Simulation summary

[DFT (r2SCAN)] Mo2MnCo2Ga intermetallic [R-3m]: density = 9.20 g/cc, energy of cohesion = 4.47 eV per atom, total DOS at the Fermi energy = 0.64 per eV per atom
[r2SCAN+U] Ni4TeO8 [C2/m]: heat of formation = -1.04 eV per atom
[DFT (r2SCAN)] manganese cobalt nickel arsenide Mn3CoNi2As3 [Imm2]: computed band gap = 0.00 eV
[DFT (r2SCAN)] ruthenium rhodium boride RuRh3B4 [P-6m2]: cell volume per atom = 10.1 Å³ per atom
[DFT (r2SCAN)] barium titanium oxide Ba4Ti2O7 [C2/m]: cell volume per atom = 16.6 Å³ per atom
[DFT (r2SCAN)] strontium nickel silicide Sr2NiSi3 [P6/mmm]: heat of formation = -0.56 eV per atom
[hybrid DFT (HSE06)] K2NaPuF6 [Fm-3m]: computed E_g (direct) = 3.25 eV
[r2SCAN+rVV10] Ca2CoTeO6 [P21/c]: heat of formation = -2.21 eV per atom